Relaxed structures from a DFT study of these cases:
- the reaction Al* + F* + Htfac(g) → Al(tfac)* + HF(g) (tfac = trifluoroacetylacetonate) at the added Al atom (originally bonded to 5 F) on α-AlF3(01-12) with one added AlF3 unit
- the reaction Al(tfac)* + 2 F* → AlF2(tfac)(g) (tfac = trifluoroacetylacetonate) at the added Al atom (originally bonded to 5 F) on α-AlF3(01-12) with one added AlF3 unit
- the reaction Al* + 3 F* → AlF3(g) at the added Al atom (originally bonded to 5 F) on α-AlF3(01-12) with one added AlF3 unit
- the reaction Al* + 3 F* + Htfac(g) → AlF2(tfac)(g) + HF(g) (tfac = trifluoroacetylacetonate) at the added Al atom (originally bonded to 5 F) on α-AlF3(01-12) with one added AlF3 unit
- the etch reaction AlF3(s) + Htfac(g) → AlF2(tfac)(g) + HF(g) (tfac = trifluoroacetylacetonate) of bulk AlF3 (R-3c)
- the added Al atom (originally bonded to 5 F) carrying 1 tfac (the surface has 1 F fewer; tfac = trifluoroacetylacetonate) on α-AlF3(01-12) with one added AlF3 unit

They can include metastable forms and reference structures, such as a clean host or a free molecule. Learned potentials proposed many of the starting structures, and made any amorphous part.

A slab (Al49C5F149H4O2), relaxed in r2SCAN+rVV10 with the first 56 atoms held:
209
Lattice="13.872 0 0 0.5614 13.8607 0 0 0 32.5" pbc="T T F"
F 6.68 0.451 6
F 13.616 0.451 6.001
F 3.353 3.916 6
F 10.285 3.914 6.001
F 6.958 7.379 6.001
F 13.898 7.383 6
F 3.633 10.847 6
F 10.57 10.849 6.001
F 1.965 0.369 7.363
F 8.901 0.369 7.363
F 3.991 1.794 7.396
F 10.927 1.794 7.397
F 5.574 3.834 7.363
F 12.509 3.834 7.362
F 0.663 5.26 7.395
F 7.6 5.259 7.396
F 2.246 7.3 7.363
F 9.181 7.299 7.362
F 4.272 8.725 7.396
F 11.207 8.725 7.395
F 5.854 10.765 7.363
F 12.791 10.765 7.363
F 0.944 12.19 7.396
F 7.88 12.19 7.396
Al 0.153 0.141 7.579
Al 7.089 0.141 7.579
Al 3.762 3.606 7.579
Al 10.697 3.606 7.58
Al 0.434 7.072 7.579
Al 7.37 7.071 7.579
Al 4.042 10.536 7.579
Al 10.978 10.537 7.579
Al 3.605 0.18 7.966
Al 10.541 0.18 7.967
Al 0.277 3.646 7.966
Al 7.214 3.645 7.967
Al 3.886 7.111 7.966
Al 10.822 7.111 7.965
Al 0.559 10.576 7.966
Al 7.494 10.576 7.966
F 6.93 1.913 8.076
F 13.866 1.913 8.076
F 2.002 3.298 8.083
F 8.938 3.297 8.086
F 3.603 5.378 8.076
F 10.539 5.378 8.075
F 5.611 6.763 8.085
F 12.546 6.763 8.082
F 7.211 8.843 8.075
F 14.147 8.843 8.077
F 2.283 10.227 8.084
F 9.219 10.228 8.083
F 3.883 12.308 8.076
F 10.819 12.308 8.077
F 5.891 13.693 8.084
F 12.827 13.693 8.084
F 4.143 3.332 9.418
F 11.073 3.344 9.425
F 0.811 6.801 9.415
F 7.749 6.803 9.422
F 4.41 10.278 9.448
F 11.36 10.269 9.418
F 8.037 13.736 9.42
F 1.077 13.753 9.455
F 3.29 0.603 9.61
F 10.241 0.607 9.619
F 6.897 4.072 9.615
F 13.832 4.057 9.615
F 3.569 7.533 9.613
F 10.501 7.535 9.613
F 7.181 11.003 9.613
F 14.13 10.999 9.616
F 5.465 0.6 10.847
F 12.397 0.603 10.934
F 0.666 2.013 10.931
F 7.603 2.021 10.885
F 2.129 4.059 10.863
F 9.06 4.069 10.876
F 4.271 5.473 10.872
F 11.204 5.487 10.885
F 5.737 7.523 10.87
F 12.666 7.531 10.868
F 0.95 8.941 10.864
F 7.891 8.946 10.874
F 2.421 10.988 10.924
F 9.349 10.999 10.865
F 4.57 12.4 10.91
F 11.494 12.417 10.881
Al 7.21 0.279 11.135
Al 3.876 3.735 11.13
Al 10.813 3.746 11.142
Al 0.549 7.208 11.128
Al 7.487 7.211 11.136
Al 11.101 10.677 11.131
Al 0.278 0.27 11.211
Al 4.169 10.663 11.194
Al 3.751 0.273 11.325
Al 0.412 3.746 11.35
Al 7.349 3.75 11.348
Al 4.021 7.202 11.341
Al 10.955 7.216 11.349
Al 7.637 10.677 11.342
Al 10.681 0.286 11.36
Al 0.701 10.668 11.35
F 3.503 2.036 11.609
F 10.42 2.052 11.617
F 5.596 3.423 11.61
F 12.527 3.432 11.617
F 7.099 5.513 11.616
F 14.03 5.515 11.596
F 2.265 6.88 11.605
F 9.201 6.891 11.616
F 3.778 8.954 11.626
F 10.706 8.979 11.611
F 5.896 10.335 11.616
F 12.814 10.344 11.603
F 7.384 12.442 11.613
F 14.317 12.418 11.624
F 2.576 13.798 11.609
F 9.483 13.823 11.611
F 6.89 0.752 12.879
F 3.566 4.185 12.871
F 10.49 4.214 12.878
F 7.176 7.684 12.876
F 14.096 7.676 12.861
F 10.791 11.147 12.864
F 4.228 0.029 13.03
F 13.884 0.679 12.954
F 3.904 11.087 12.951
F 11.028 0.02 13.084
F 0.822 3.531 13.059
F 7.734 3.482 13.071
F 4.427 6.895 13.051
F 11.333 6.943 13.073
F 1.078 10.346 13.063
F 8.048 10.403 13.057
F 2.182 0.691 14.246
F 2.394 7.582 14.339
F 1.238 12.493 14.339
F 5.713 4.113 14.407
F 12.645 4.148 14.386
F 0.948 5.629 14.421
F 7.855 5.624 14.41
F 9.323 7.572 14.449
F 4.559 9.035 14.355
F 11.48 9.077 14.4
F 6.041 11.05 14.39
F 12.944 11.023 14.412
F 8.133 12.562 14.386
Al 7.3 0.432 14.528
F 9.041 0.644 14.466
F 4.282 2.152 14.502
F 11.187 2.164 14.452
Al 3.969 3.898 14.522
Al 10.911 3.898 14.525
Al 0.654 7.359 14.503
Al 7.576 7.362 14.525
Al 11.203 10.816 14.506
Al 0.44 0.386 14.685
Al 4.311 10.769 14.66
Al 3.869 0.394 14.792
Al 10.832 0.399 14.926
Al 0.535 3.88 14.891
Al 7.479 3.88 14.905
Al 4.147 7.33 14.863
Al 11.099 7.338 14.913
Al 0.846 10.8 14.871
Al 7.783 10.807 14.883
F 0.219 2.123 15.036
F 5.654 0.127 15.142
F 12.598 0.078 15.071
F 7.163 2.079 15.129
F 2.352 3.565 15.106
F 9.275 3.582 15.101
F 3.842 5.537 15.117
F 10.779 5.543 15.146
F 5.952 7.034 15.113
F 12.898 7.031 15.084
F 0.536 8.99 15.143
F 7.453 9.009 15.134
F 2.628 10.478 15.116
F 9.576 10.484 15.073
F 11.067 12.448 15.136
F 4.12 12.5 15.064
F 0.986 0.143 16.381
F 3.416 0.769 16.446
F 3.783 7.721 16.443
F 10.537 0.782 16.521
F 0.242 4.299 16.476
F 7.174 4.291 16.489
F 10.839 7.774 16.5
F 0.536 11.199 16.474
F 7.557 11.25 16.474
F 4.838 10.36 16.556
Al 2.145 0.168 17.727
O 3.81 12.61 17.841
C 4.661 10.468 18.017
C 3.515 11.426 18.246
F 4.471 9.25 18.433
F 5.803 10.928 18.447
F 2.296 1.535 18.626
O 1.414 13.15 18.731
C 2.351 10.999 18.811
H 13.101 11.652 18.818
C 1.29 11.928 19.018
H 2.223 9.96 19.069
C 13.862 11.488 19.584
H 13.863 10.441 19.874
H 13.603 12.122 20.433

A slab (Al49C5F149H4O2), relaxed in r2SCAN+rVV10 with the first 56 atoms held:
209
Lattice="13.872 0 0 0.5614 13.8607 0 0 0 32.5" pbc="T T F"
F 6.68 0.451 6
F 13.616 0.451 6.001
F 3.353 3.916 6
F 10.285 3.914 6.001
F 6.958 7.379 6.001
F 13.898 7.383 6
F 3.633 10.847 6
F 10.57 10.849 6.001
F 1.965 0.369 7.363
F 8.901 0.369 7.363
F 3.991 1.794 7.396
F 10.927 1.794 7.397
F 5.574 3.834 7.363
F 12.509 3.834 7.362
F 0.663 5.26 7.395
F 7.6 5.259 7.396
F 2.246 7.3 7.363
F 9.181 7.299 7.362
F 4.272 8.725 7.396
F 11.207 8.725 7.395
F 5.854 10.765 7.363
F 12.791 10.765 7.363
F 0.944 12.19 7.396
F 7.88 12.19 7.396
Al 0.153 0.141 7.579
Al 7.089 0.141 7.579
Al 3.762 3.606 7.579
Al 10.697 3.606 7.58
Al 0.434 7.072 7.579
Al 7.37 7.071 7.579
Al 4.042 10.536 7.579
Al 10.978 10.537 7.579
Al 3.605 0.18 7.966
Al 10.541 0.18 7.967
Al 0.277 3.646 7.966
Al 7.214 3.645 7.967
Al 3.886 7.111 7.966
Al 10.822 7.111 7.965
Al 0.559 10.576 7.966
Al 7.494 10.576 7.966
F 6.93 1.913 8.076
F 13.866 1.913 8.076
F 2.002 3.298 8.083
F 8.938 3.297 8.086
F 3.603 5.378 8.076
F 10.539 5.378 8.075
F 5.611 6.763 8.085
F 12.546 6.763 8.082
F 7.211 8.843 8.075
F 14.147 8.843 8.077
F 2.283 10.227 8.084
F 9.219 10.228 8.083
F 3.883 12.308 8.076
F 10.819 12.308 8.077
F 5.891 13.693 8.084
F 12.827 13.693 8.084
F 4.142 3.339 9.423
F 11.073 3.343 9.425
F 0.812 6.802 9.419
F 7.747 6.807 9.425
F 4.428 10.261 9.415
F 11.352 10.271 9.425
F 8.035 13.734 9.421
F 1.077 13.754 9.458
F 3.291 0.616 9.607
F 10.244 0.602 9.62
F 6.898 4.07 9.616
F 13.838 4.056 9.617
F 3.572 7.531 9.615
F 10.505 7.534 9.615
F 7.183 10.999 9.616
F 14.114 10.995 9.614
F 5.466 0.603 10.849
F 12.4 0.6 10.938
F 0.67 2.011 10.934
F 7.603 2.018 10.888
F 2.132 4.062 10.873
F 9.06 4.067 10.874
F 4.274 5.478 10.89
F 11.206 5.485 10.885
F 5.735 7.526 10.879
F 12.669 7.532 10.875
F 0.95 8.94 10.865
F 7.882 8.949 10.888
F 2.414 10.983 10.863
F 9.344 10.995 10.887
F 4.572 12.406 10.861
F 11.492 12.412 10.89
Al 7.212 0.278 11.138
Al 3.878 3.737 11.14
Al 10.814 3.744 11.143
Al 0.55 7.207 11.134
Al 7.488 7.208 11.14
Al 4.163 10.669 11.124
Al 11.101 10.674 11.143
Al 0.281 0.27 11.219
Al 3.753 0.278 11.321
Al 4.021 7.207 11.349
Al 0.699 10.667 11.346
Al 10.683 0.283 11.363
Al 0.414 3.744 11.354
Al 7.351 3.747 11.35
Al 10.958 7.213 11.352
Al 7.632 10.679 11.353
F 3.504 2.037 11.616
F 10.42 2.048 11.615
F 5.597 3.422 11.612
F 12.528 3.43 11.615
F 7.1 5.511 11.617
F 14.032 5.514 11.598
F 2.269 6.887 11.612
F 9.202 6.89 11.615
F 3.779 8.97 11.611
F 10.705 8.975 11.614
F 12.815 10.341 11.612
F 5.879 10.351 11.612
F 7.378 12.442 11.615
F 14.325 12.415 11.622
F 2.582 13.791 11.605
F 9.483 13.818 11.609
F 6.891 0.735 12.884
F 3.574 4.185 12.886
F 10.489 4.213 12.876
F 7.175 7.677 12.878
F 14.116 7.678 12.87
F 3.854 11.134 12.857
F 10.792 11.134 12.882
F 4.224 0.021 13.027
F 13.895 0.673 12.962
F 11.033 0.009 13.082
F 0.824 3.524 13.061
F 7.734 3.474 13.071
F 4.411 6.928 13.07
F 11.345 6.944 13.072
F 1.098 10.354 13.057
F 8.008 10.414 13.081
F 2.188 0.688 14.251
F 1.247 12.487 14.334
F 9.037 0.626 14.44
F 11.188 2.157 14.424
F 5.715 4.109 14.405
F 12.646 4.14 14.382
F 0.944 5.629 14.402
F 7.866 5.613 14.407
F 2.402 7.576 14.423
F 9.329 7.569 14.42
F 4.556 9.066 14.383
F 11.474 9.078 14.418
F 12.946 11.023 14.425
F 8.113 12.544 14.446
Al 7.3 0.424 14.537
F 4.274 2.152 14.535
Al 3.973 3.901 14.541
Al 10.912 3.889 14.524
Al 7.59 7.347 14.523
Al 0.651 7.356 14.52
Al 4.261 10.8 14.498
Al 11.202 10.817 14.532
F 5.999 11.026 14.454
Al 0.446 0.381 14.707
Al 3.867 0.389 14.805
Al 10.834 0.399 14.924
Al 0.534 3.879 14.894
Al 7.484 3.87 14.908
Al 4.163 7.334 14.9
Al 11.097 7.331 14.916
Al 0.846 10.804 14.883
Al 7.773 10.789 14.925
F 0.227 2.122 15.047
F 4.115 12.473 15.036
F 5.649 0.12 15.133
F 12.599 0.078 15.075
F 7.165 2.071 15.133
F 2.352 3.58 15.112
F 9.278 3.57 15.099
F 3.858 5.544 15.147
F 10.778 5.536 15.135
F 5.961 7.027 15.101
F 12.897 7.033 15.097
F 0.536 8.998 15.131
F 7.459 8.991 15.139
F 2.66 10.471 15.115
F 9.565 10.491 15.098
F 11.065 12.451 15.143
F 1.001 0.119 16.384
F 3.436 0.674 16.464
F 10.51 0.818 16.5
F 0.237 4.324 16.468
F 7.171 4.291 16.485
F 3.886 7.774 16.487
F 10.802 7.756 16.496
F 0.586 11.196 16.484
F 7.48 11.185 16.518
H 5.543 10.756 17.748
Al 2.146 0.05 17.76
H 4.372 9.398 17.921
O 3.787 12.47 17.861
C 4.718 10.35 18.333
C 3.595 11.321 18.417
F 2.35 1.431 18.631
O 1.385 13.096 18.735
C 2.398 10.98 19.047
F 12.874 11.875 19.014
C 1.359 11.892 19.126
H 5.089 10.132 19.339
H 2.27 9.983 19.438
C 13.901 11.485 19.769
F 13.815 10.16 19.944
F 13.784 12.07 20.97

A slab (Al49C5F149H4O2), relaxed in r2SCAN+rVV10 with the first 56 atoms held:
209
Lattice="13.872 0 0 0.5614 13.8607 0 0 0 32.5" pbc="T T F"
F 6.68 0.451 6
F 13.616 0.451 6.001
F 3.353 3.916 6
F 10.285 3.914 6.001
F 6.958 7.379 6.001
F 13.898 7.383 6
F 3.633 10.847 6
F 10.57 10.849 6.001
F 1.965 0.369 7.363
F 8.901 0.369 7.363
F 3.991 1.794 7.396
F 10.927 1.794 7.397
F 5.574 3.834 7.363
F 12.509 3.834 7.362
F 0.663 5.26 7.395
F 7.6 5.259 7.396
F 2.246 7.3 7.363
F 9.181 7.299 7.362
F 4.272 8.725 7.396
F 11.207 8.725 7.395
F 5.854 10.765 7.363
F 12.791 10.765 7.363
F 0.944 12.19 7.396
F 7.88 12.19 7.396
Al 0.153 0.141 7.579
Al 7.089 0.141 7.579
Al 3.762 3.606 7.579
Al 10.697 3.606 7.58
Al 0.434 7.072 7.579
Al 7.37 7.071 7.579
Al 4.042 10.536 7.579
Al 10.978 10.537 7.579
Al 3.605 0.18 7.966
Al 10.541 0.18 7.967
Al 0.277 3.646 7.966
Al 7.214 3.645 7.967
Al 3.886 7.111 7.966
Al 10.822 7.111 7.965
Al 0.559 10.576 7.966
Al 7.494 10.576 7.966
F 6.93 1.913 8.076
F 13.866 1.913 8.076
F 2.002 3.298 8.083
F 8.938 3.297 8.086
F 3.603 5.378 8.076
F 10.539 5.378 8.075
F 5.611 6.763 8.085
F 12.546 6.763 8.082
F 7.211 8.843 8.075
F 14.147 8.843 8.077
F 2.283 10.227 8.084
F 9.219 10.228 8.083
F 3.883 12.308 8.076
F 10.819 12.308 8.077
F 5.891 13.693 8.084
F 12.827 13.693 8.084
F 4.143 3.336 9.421
F 11.074 3.344 9.425
F 0.812 6.801 9.417
F 7.746 6.806 9.425
F 4.424 10.261 9.419
F 11.352 10.271 9.424
F 8.036 13.735 9.421
F 1.077 13.756 9.458
F 3.292 0.616 9.607
F 10.246 0.603 9.621
F 6.9 4.07 9.616
F 13.835 4.057 9.616
F 3.573 7.531 9.616
F 10.505 7.533 9.615
F 7.182 10.999 9.616
F 14.118 10.995 9.614
F 5.467 0.602 10.85
F 12.401 0.602 10.941
F 0.67 2.012 10.936
F 7.606 2.018 10.887
F 2.132 4.057 10.869
F 9.063 4.069 10.877
F 4.274 5.477 10.886
F 11.207 5.485 10.886
F 5.735 7.524 10.881
F 12.669 7.532 10.873
F 0.95 8.94 10.866
F 7.882 8.947 10.887
F 2.415 10.984 10.871
F 9.343 10.995 10.882
F 4.571 12.403 10.861
F 11.493 12.413 10.889
Al 7.213 0.278 11.138
Al 3.88 3.735 11.134
Al 10.815 3.744 11.143
Al 0.55 7.208 11.131
Al 7.488 7.208 11.141
Al 4.162 10.667 11.133
Al 11.099 10.675 11.143
Al 0.281 0.27 11.221
Al 3.754 0.273 11.32
Al 0.413 3.745 11.348
Al 0.698 10.667 11.35
Al 10.684 0.283 11.365
Al 7.353 3.747 11.351
Al 4.021 7.206 11.351
Al 10.958 7.214 11.352
Al 7.632 10.678 11.352
F 3.508 2.034 11.617
F 10.421 2.049 11.616
F 5.599 3.42 11.611
F 12.529 3.431 11.618
F 7.1 5.509 11.618
F 14.033 5.514 11.596
F 2.268 6.884 11.611
F 9.203 6.888 11.615
F 3.778 8.969 11.617
F 10.705 8.975 11.613
F 5.878 10.349 11.611
F 12.813 10.341 11.607
F 7.38 12.442 11.614
F 14.323 12.417 11.623
F 2.582 13.791 11.604
F 9.485 13.819 11.61
F 6.894 0.742 12.882
F 3.574 4.19 12.874
F 10.498 4.214 12.88
F 7.176 7.672 12.88
F 14.112 7.671 12.868
F 3.859 11.132 12.871
F 10.783 11.134 12.878
F 0.028 0.676 12.965
F 4.786 13.856 13.024
F 11.037 0.009 13.084
F 0.813 3.535 13.06
F 7.742 3.478 13.073
F 4.41 6.93 13.073
F 11.345 6.947 13.073
F 1.097 10.355 13.057
F 8.008 10.408 13.076
F 2.198 0.685 14.246
F 1.254 12.492 14.337
F 9.044 0.626 14.449
F 11.192 2.159 14.418
F 5.722 4.106 14.395
F 12.649 4.142 14.431
F 0.939 5.63 14.433
F 7.868 5.614 14.424
F 2.398 7.571 14.416
F 9.328 7.571 14.422
F 4.544 9.063 14.424
F 11.473 9.079 14.429
F 5.993 11.022 14.439
F 12.941 11.027 14.384
F 8.117 12.544 14.417
Al 7.306 0.42 14.533
F 4.288 2.141 14.487
Al 3.984 3.885 14.521
Al 10.908 3.888 14.528
Al 0.648 7.366 14.518
Al 7.587 7.351 14.528
Al 4.252 10.8 14.521
Al 11.202 10.821 14.528
Al 0.455 0.373 14.71
Al 3.877 0.377 14.793
Al 10.842 0.399 14.927
Al 0.543 3.876 14.884
Al 7.484 3.868 14.91
Al 4.157 7.325 14.91
Al 11.092 7.334 14.917
Al 0.835 10.812 14.891
Al 7.767 10.793 14.921
F 0.235 2.122 15.046
F 5.656 0.116 15.126
F 12.608 0.083 15.08
F 7.169 2.068 15.13
F 2.357 3.564 15.08
F 9.277 3.568 15.109
F 3.855 5.523 15.134
F 10.772 5.536 15.133
F 5.958 7.023 15.102
F 12.894 7.031 15.097
F 0.527 9 15.129
F 7.458 8.993 15.139
F 2.642 10.476 15.111
F 9.565 10.497 15.092
F 4.123 12.47 15.085
F 11.072 12.454 15.149
F 1.042 0.168 16.39
F 3.472 0.726 16.444
F 10.531 0.834 16.501
F 0.307 4.277 16.493
F 7.151 4.279 16.489
F 3.857 7.698 16.505
F 10.803 7.739 16.503
F 0.52 11.212 16.471
F 7.479 11.215 16.502
H 2.542 5.278 17.634
Al 2.068 0.792 17.729
O 2.587 2.525 17.859
H 3.928 4.591 18.481
C 2.853 4.76 18.547
C 2.128 3.465 18.611
F 3.33 13.481 18.648
O 0.525 1.112 18.667
F 11.792 1.844 19.216
C 0.243 2.15 19.341
C 0.994 3.309 19.412
H 2.622 5.406 19.391
H 0.651 4.133 20.016
C 12.784 2.04 20.09
F 12.511 3.148 20.794
F 12.813 1.006 20.936

A slab (Al49C5F149H4O2), relaxed in r2SCAN+rVV10 with the first 56 atoms held:
209
Lattice="13.872 0 0 0.5614 13.8607 0 0 0 32.5" pbc="T T F"
F 6.68 0.451 6
F 13.616 0.451 6.001
F 3.353 3.916 6
F 10.285 3.914 6.001
F 6.958 7.379 6.001
F 13.898 7.383 6
F 3.633 10.847 6
F 10.57 10.849 6.001
F 1.965 0.369 7.363
F 8.901 0.369 7.363
F 3.991 1.794 7.396
F 10.927 1.794 7.397
F 5.574 3.834 7.363
F 12.509 3.834 7.362
F 0.663 5.26 7.395
F 7.6 5.259 7.396
F 2.246 7.3 7.363
F 9.181 7.299 7.362
F 4.272 8.725 7.396
F 11.207 8.725 7.395
F 5.854 10.765 7.363
F 12.791 10.765 7.363
F 0.944 12.19 7.396
F 7.88 12.19 7.396
Al 0.153 0.141 7.579
Al 7.089 0.141 7.579
Al 3.762 3.606 7.579
Al 10.697 3.606 7.58
Al 0.434 7.072 7.579
Al 7.37 7.071 7.579
Al 4.042 10.536 7.579
Al 10.978 10.537 7.579
Al 3.605 0.18 7.966
Al 10.541 0.18 7.967
Al 0.277 3.646 7.966
Al 7.214 3.645 7.967
Al 3.886 7.111 7.966
Al 10.822 7.111 7.965
Al 0.559 10.576 7.966
Al 7.494 10.576 7.966
F 6.93 1.913 8.076
F 13.866 1.913 8.076
F 2.002 3.298 8.083
F 8.938 3.297 8.086
F 3.603 5.378 8.076
F 10.539 5.378 8.075
F 5.611 6.763 8.085
F 12.546 6.763 8.082
F 7.211 8.843 8.075
F 14.147 8.843 8.077
F 2.283 10.227 8.084
F 9.219 10.228 8.083
F 3.883 12.308 8.076
F 10.819 12.308 8.077
F 5.891 13.693 8.084
F 12.827 13.693 8.084
F 11.083 3.354 9.433
F 0.807 6.833 9.418
F 7.751 6.813 9.423
F 4.413 10.255 9.421
F 11.345 10.278 9.431
F 8.033 13.734 9.421
F 1.08 13.768 9.44
F 4.122 3.356 9.455
F 3.278 0.61 9.6
F 10.227 0.611 9.616
F 13.848 4.009 9.619
F 6.93 4.075 9.618
F 3.565 7.522 9.616
F 10.513 7.541 9.615
F 14.113 10.94 9.623
F 7.175 11.001 9.616
F 5.455 0.593 10.842
F 4.551 12.388 10.834
F 12.387 0.608 10.896
F 7.625 2.017 10.879
F 2.133 4.057 10.941
F 9.092 4.094 10.901
F 4.281 5.471 10.922
F 11.222 5.503 10.899
F 5.731 7.528 10.86
F 12.666 7.583 10.912
F 7.875 8.961 10.894
F 2.396 10.965 10.897
F 9.332 11.012 10.896
F 11.482 12.422 10.892
F 0.945 8.925 10.968
Al 7.201 0.289 11.135
F 0.673 2.013 11.067
Al 0.544 7.2 11.145
Al 7.478 7.213 11.137
Al 4.149 10.661 11.137
Al 11.085 10.686 11.147
Al 0.264 0.244 11.183
Al 3.898 3.727 11.218
Al 10.833 3.758 11.155
Al 3.741 0.257 11.307
Al 4.019 7.199 11.349
Al 10.669 0.298 11.352
Al 7.373 3.749 11.359
Al 0.415 3.769 11.353
Al 10.949 7.234 11.354
Al 0.68 10.652 11.376
Al 7.616 10.69 11.357
F 13.964 5.526 11.485
F 3.495 2.004 11.608
F 10.424 2.064 11.619
F 5.633 3.388 11.598
F 12.543 3.419 11.625
F 7.105 5.513 11.618
F 2.261 6.863 11.606
F 9.197 6.901 11.613
F 3.765 8.968 11.61
F 10.676 8.994 11.618
F 12.793 10.339 11.63
F 5.865 10.357 11.623
F 14.293 12.388 11.559
F 7.367 12.453 11.614
F 2.56 13.765 11.578
F 9.473 13.828 11.615
F 13.809 0.476 12.914
F 6.854 0.753 12.881
F 10.627 4.235 12.921
F 14.12 7.482 12.948
F 7.153 7.7 12.866
F 3.833 11.144 12.885
F 10.784 11.155 12.892
F 3.644 4.145 12.95
F 4.744 13.742 13
F 11.01 0.026 13.075
F 7.854 3.464 13.05
F 0.722 3.875 13.11
F 4.421 6.987 13.062
F 11.323 6.985 13.08
F 1.041 10.39 13.115
F 7.984 10.455 13.094
F 2.12 0.623 14.207
F 4.285 2.056 14.156
F 5.845 4.202 14.184
F 8.998 0.662 14.434
F 11.198 2.182 14.382
F 7.931 5.664 14.365
F 2.352 7.496 14.395
F 9.303 7.66 14.405
F 4.505 9.09 14.442
Al 7.245 0.48 14.542
Al 7.565 7.377 14.511
F 11.443 9.114 14.452
Al 4.223 10.835 14.539
Al 11.163 10.853 14.549
F 12.912 11.041 14.508
F 5.956 11.071 14.464
F 1.218 12.479 14.509
F 8.055 12.596 14.48
Al 0.363 0.355 14.641
F 0.094 2.111 14.579
Al 10.909 3.903 14.595
Al 0.631 7.302 14.626
Al 3.835 0.438 14.723
Al 4.157 3.82 14.691
Al 10.781 0.436 14.899
Al 0.594 3.762 14.92
Al 7.481 3.927 14.874
Al 4.141 7.302 14.895
Al 11.038 7.374 14.909
Al 7.727 10.823 14.937
F 2.348 3.439 14.984
F 12.659 4.131 14.951
F 3.825 5.548 15.042
Al 0.809 10.773 14.974
F 12.539 0.081 15.087
F 7.146 2.125 15.133
F 9.288 3.57 15.133
F 0.881 5.566 15.07
F 10.722 5.579 15.104
F 5.955 7.031 15.105
F 12.832 7.047 15.115
F 7.415 9.024 15.129
F 9.528 10.533 15.112
F 4.094 12.532 15.15
F 11.012 12.495 15.149
F 5.591 0.179 15.174
F 0.524 8.959 15.173
F 2.626 10.495 15.151
F 4.651 3.381 16.231
F 3.271 1.066 16.345
F 0.837 0.626 16.368
F 10.494 0.906 16.475
F 7.252 4.412 16.453
F 3.817 7.714 16.482
F 10.748 7.741 16.51
F 7.439 11.207 16.533
F 0.54 11.109 16.581
F 0.673 3.149 16.658
Al 1.862 1.846 17.203
O 2.768 3.205 17.956
H 5.314 4.126 18.338
O 1.758 0.926 18.73
C 3.584 3.139 18.933
H 4.041 5.203 18.855
C 4.531 4.26 19.097
C 2.617 1.049 19.685
C 3.56 2.037 19.822
H 4.98 4.289 20.087
F 3.237 12.608 20.154
H 4.237 2.012 20.662
C 3.048 13.801 20.727
F 1.823 13.82 21.263
F 3.378 0.073 21.717

A molecule (AlC5F5H4O2), relaxed in r2SCAN+rVV10:
17
AlC5F5H4O2
Al -1.598 1.512 -0.85
F -1.515 3.111 -0.487
F -2.807 0.985 -1.828
O -1.557 0.529 0.665
C -0.606 -0.256 0.99
C -0.846 -0.961 2.328
F 0.165 -1.773 2.661
F -1.963 -1.693 2.264
F -0.992 -0.057 3.302
C 0.547 -0.505 0.272
C 0.801 0.124 -0.962
C 2.049 -0.156 -1.721
O -0.009 0.955 -1.496
H 1.271 -1.198 0.668
H 2.582 0.783 -1.881
H 1.783 -0.535 -2.71
H 2.695 -0.867 -1.215
